compound; symmetry; system; expt.; theory; result
MgThBr6; #162; -; -; r²SCAN+D3(BJ); "density 4.425 g cm⁻³; mean nearest-neighbour (NN) spacing 2.717 Å; lattice parameter along the a axis 6.750 Å; cell parameter along the c axis 6.998 Å; average bond length from Br to its 2 closest atoms 2.773 Å"
Ca6HfO8; #225; -; -; HSE06; "density 4.186 g cm⁻³; mean nearest-neighbour (NN) spacing 2.251 Å; lattice parameter along the a axis 9.538 Å; average bond length from Ca to its 6 closest atoms 2.396 Å"
Hf2ZrS2Se2Te2; #12; -; -; r²SCAN+D3(BJ); "density 6.363 g cm⁻³; mean nearest-neighbour (NN) spacing 2.648 Å; lattice parameter along the a axis 14.96 Å; b 3.762 Å; cell parameter along the c axis 8.971 Å; angle β between the conventional lattice vectors a and c 106.9 deg"
Ti2TaMo3; #156; -; -; r²SCAN; "density 9.645 g cm⁻³; mean nearest-neighbour (NN) spacing 2.719 Å; lattice parameter along the a axis 4.477 Å; cell parameter along the c axis 5.599 Å; first-shell ⟨d⟩ at the Mo site 2.835 Å"
A15 V3Ir; -; -; a = 4.79 Å (A15); r²SCAN; "density 10.65 g cm⁻³; mean nearest-neighbour (NN) spacing 2.448 Å; lattice parameter along the a axis 4.756 Å; average bond length from V to its 14 closest atoms 2.764 Å"
AgCu2InS4; I-42m; -; -; r²SCAN; "density 4.830 g cm⁻³; mean nearest-neighbour (NN) spacing 2.325 Å; lattice parameter along the a axis 5.490 Å; cell parameter along the c axis 10.90 Å; ⟨d_NN⟩ (In site, 4-fold coordination) 2.480 Å"
CuGaS2 (copper thiogallate); #166; -; CuGaS2 (gallite, I-42d): density = 4.35 g/cm³ (calculated from X-ray cell); HSE06; "density 4.215 g cm⁻³; mean nearest-neighbour (NN) spacing 2.224 Å; lattice parameter along the a axis 3.611 Å; cell parameter along the c axis 20.66 Å; ⟨d_NN⟩ (S site, 4-fold coordination) 2.378 Å"
CsNaLi2Sn2S4; #8; -; -; PBEsol; "density 3.349 g cm⁻³; mean nearest-neighbour (NN) spacing 2.588 Å; lattice parameter along the a axis 19.33 Å; b 3.923 Å; cell parameter along the c axis 7.419 Å; angle β between the conventional lattice vectors a and c 109.3 deg"
BaCdSn2Te4; #10; -; -; r²SCAN; "density 6.011 g cm⁻³; mean nearest-neighbour (NN) spacing 3.194 Å; lattice parameter along the a axis 7.971 Å; b 4.591 Å; cell parameter along the c axis 7.983 Å; angle β between the conventional lattice vectors a and c 109.4 deg"
Al3In5; Amm2; -; -; PBEsol; "density 6.053 g cm⁻³; mean nearest-neighbour (NN) spacing 3.078 Å; lattice parameter along the a axis 5.196 Å; b 6.353 Å; cell parameter along the c axis 10.89 Å; average bond length from Al to its 12 closest atoms 3.158 Å"
CaHfPt2Al; #119; -; -; r²SCAN; "density 10.23 g cm⁻³; mean nearest-neighbour (NN) spacing 2.755 Å; lattice parameter along the a axis 4.215 Å; cell parameter along the c axis 11.62 Å; ⟨d_NN⟩ (Hf site, 8-fold coordination) 2.804 Å"
HfZrTaNb5S12; P1; -; -; HSE06; "density 5.096 g cm⁻³; mean nearest-neighbour (NN) spacing 2.434 Å; lattice parameter along the a axis 7.810 Å; b 7.810 Å; cell parameter along the c axis 7.815 Å; average bond length from Zr to its 6 closest atoms 2.519 Å"
NbMo2Pt; #123; -; -; r²SCAN; "density 12.44 g cm⁻³; mean nearest-neighbour (NN) spacing 2.751 Å; lattice parameter along the a axis 3.890 Å; cell parameter along the c axis 4.231 Å; ⟨d_NN⟩ (Mo site, 12-fold coordination) 2.833 Å"
SrAlF6; Fm-3m; +3.6% biaxial strain in the (001) plane; -; r²SCAN; "density 2.397 g cm⁻³; mean nearest-neighbour (NN) spacing 1.878 Å; minimum first-shell coordination distance d_min of F 1.784 Å; maximum distance from F to its first-shell neighbors 1.821 Å; relative change in the (001) interplanar spacing -0.805 %"
VMoC2; R3m; -; -; r²SCAN; "density 7.328 g cm⁻³; mean nearest-neighbour (NN) spacing 2.098 Å; lattice parameter along the a axis 2.944 Å; cell parameter along the c axis 15.48 Å; ⟨d_NN⟩ (V site, 6-fold coordination) 2.098 Å"
K2Na2SeTe; #99; -; -; HSE06; "density 2.853 g cm⁻³; mean nearest-neighbour (NN) spacing 3.136 Å; lattice parameter along the a axis 4.896 Å; cell parameter along the c axis 8.031 Å; ⟨d_NN⟩ (K site, 9-fold coordination) 3.652 Å"
Cd5S2SeTe2; #12; -; -; r²SCAN; "density 6.629 g cm⁻³; mean nearest-neighbour (NN) spacing 2.748 Å; lattice parameter along the a axis 13.57 Å; b 4.065 Å; cell parameter along the c axis 10.06 Å; angle β between the conventional lattice vectors a and c 119.8 deg"
Y3LuCo4; #8; -; -; r²SCAN; "density 7.146 g cm⁻³; mean nearest-neighbour (NN) spacing 2.517 Å; lattice parameter along the a axis 8.187 Å; b 7.682 Å; cell parameter along the c axis 5.407 Å; angle β between the conventional lattice vectors a and c 112.2 deg"
Pb2Sn2Se2STe; Cm; -; -; HSE06; "density 6.896 g cm⁻³; mean nearest-neighbour (NN) spacing 2.901 Å; lattice parameter along the a axis 14.43 Å; b 4.324 Å; cell parameter along the c axis 7.615 Å; angle β between the conventional lattice vectors a and c 100.7 deg"
PtN2; Pa-3; +1.5% uniaxial strain along [001]; -; r²SCAN; "density 13.08 g cm⁻³; mean nearest-neighbour (NN) spacing 1.639 Å; minimum first-shell coordination distance d_min of N 1.417 Å; maximum distance from N to its first-shell neighbors 1.417 Å; average strain perpendicular to the loading direction -0.161 %"
NaAsSe3; #12; -; -; HSE06; "density 3.939 g cm⁻³; mean nearest-neighbour (NN) spacing 2.445 Å; lattice parameter along the a axis 11.86 Å; b 8.148 Å; cell parameter along the c axis 6.863 Å; angle β between the conventional lattice vectors a and c 121.7 deg"
W4Si7Ge; #44; -; -; r²SCAN; "density 10.21 g cm⁻³; mean nearest-neighbour (NN) spacing 2.583 Å; lattice parameter along the a axis 4.563 Å; b 9.128 Å; cell parameter along the c axis 7.848 Å; average bond length from Si to its 10 closest atoms 2.626 Å"
LaMn2AlGaSi; #99; -; -; PBEsol; "density 6.000 g cm⁻³; mean nearest-neighbour (NN) spacing 2.412 Å; lattice parameter along the a axis 4.190 Å; cell parameter along the c axis 5.888 Å; ⟨d_NN⟩ (Si site, 4-fold coordination) 2.174 Å"
Li4CaN2; #166; -; -; r²SCAN; "density 1.866 g cm⁻³; mean nearest-neighbour (NN) spacing 2.122 Å; lattice parameter along the a axis 3.675 Å; cell parameter along the c axis 21.87 Å; ⟨d_NN⟩ (Ca site, 2-fold coordination) 2.266 Å"